the NRhZr3(110) surface in Cmcm (6.2 Å thick film) was studied in MGGAC, where its density of states within about 0.2 eV of the Fermi level equals 0.439 states/eV per atom.

Within r2SCAN+D3(BJ), TaZn4Zr5 in P4/mmm is found to have a density of states within about 0.2 eV of the Fermi level of 0.649 states/eV per atom.

the Co4CuSc5(110) surface in P4/mmm (8.7 Å thick film) was studied in DFT (LDA), where its density of states within about 0.2 eV of the Fermi level equals 0.921 states/eV per atom.

Within DFT-HSE06, the Al2C2CrV3(11-20) surface in P3m1 (7.2 Å thick film) is found to have a density of states within about 0.2 eV of the Fermi level of 0.272 states/eV per atom.

the Co2Ni8Pt(001) surface in C2/m (10.7 Å thick film) was studied in BEEF-vdW, where its density of states within about 0.2 eV of the Fermi level equals 1.280 states/eV per atom, its spin polarisation near the Fermi level equals -74.74 % and its largest spin moment on one atom equals 1.960 μB.

the Ag6Pt7(10-11) surface in R-3m (13.5 Å thick film) was studied in DFT (LDA), where its density of states within about 0.2 eV of the Fermi level equals 0.599 states/eV per atom.

The (100) surface of Ti3PdAl2 in Cmmm (3.8 Å film) was studied in HLE17, where its density of states within about 0.2 eV of the Fermi level equals 2.031 states/eV per atom.

the SSc2Se(11-20) surface in R3m (5.5 Å thick film) was studied in r2SCAN+rVV10, where its density of states within about 0.2 eV of the Fermi level equals 0.631 states/eV per atom.

Within DFT-r2SCAN, the Fe2Ni3Pt2(100) surface in C2/m (4.1 Å thick film) is found to have a density of states within about 0.2 eV of the Fermi level of 0.947 states/eV per atom, a spin polarisation near the Fermi level of -64.90 % and a largest spin moment on one atom of 3.247 μB.

Within DFT-HSE06, InNiSc2 in P4/mmm is found to have a density of states within about 0.2 eV of the Fermi level of 0.437 states/eV per atom and a mean Fermi velocity of 5.568 10⁵ m/s.

Mg3RhCu2 in P4/mmm was studied in DFT-HSE06, where its density of states within about 0.2 eV of the Fermi level equals 0.271 states/eV per atom.

Within DFT-PBEsol, the GeTa2(100) surface in Pnma (6.8 Å thick film) is found to have a density of states within about 0.2 eV of the Fermi level of 0.703 states/eV per atom.

the RuSn3Sr(100) surface in I4mm (7.2 Å thick film) was studied in r2SCAN+SOC, where its density of states within about 0.2 eV of the Fermi level equals 0.731 states/eV per atom.

The (010) surface of RbKN4 in C2/m (4.4 Å film) was studied in r2SCAN+SOC, where its density of states within about 0.2 eV of the Fermi level equals 0.801 states/eV per atom.

the CoIn2(100) surface in Fddd (3.9 Å thick film) was studied in HISS, where its density of states within about 0.2 eV of the Fermi level equals 0.296 states/eV per atom and its largest spin moment on one atom equals 1.905 μB.

Within DFT-HSE06, the (001) surface of ZrNiSi2 in Cmcm (3.8 Å film) is found to have a density of states within about 0.2 eV of the Fermi level of 0.390 states/eV per atom.